First-principles data

BaZn₂(BO₃)₂ [P1̄, no. 2]
functional: r2SCAN
remark: without LO-TO splitting
highest zone-center phonon: 1299 cm⁻¹

SmBi₂O₄Br [P4/mmm, no. 123]
functional: HSE06
electronic permittivity: 5.17
refractive index: 2.27
birefringence: 0.172
reflectance below the gap: 0.151
electronic polarisability: 19.8 Å³ per formula unit

AgAl₃As₂Te₂ [P4̄m2, no. 115]
functional: r2SCAN+rVV10
volume: 26.3 Å³ per atom

SrLaPd₄In₂ [P6̄m2, no. 187]
functional: r2SCAN
phonon energy below which half of the resistivity at 77 K lies: 8.3 meV